Simulation summary

When a normal Si-Si bond close to the Si(001)/SiO$_{2}$ interface in model 2 (1.9 Å into the Si from interface 1, total charge 0, reaction: Si-Si + NH3 → Si-NH2 + H-Si) is calculated with r2SCAN+rVV10 (remark: one path at one site in one model; an end point may not be fully relaxed; not checked against measurements), the energy of the reaction-path end point relative to the neutral site and NH$_{3}$ at infinite separation is -0.23 eV.